Benchmark for trigonal silver fulminate (AgCNO) (R-3)

Density. Calculations give 3.8 g/cm³ with derived from the RPA on the volume (on r²SCAN's orbitals), 3.901 g/cm³ with r²SCAN+D3(BJ), 3.92 g/cm³ with r²SCAN+rVV10 and 3.762 g/cm³ with r2SCAN. In the lab it is 3.796 g/cm³ (trigonal, single crystal, X-ray density, X-ray diffraction).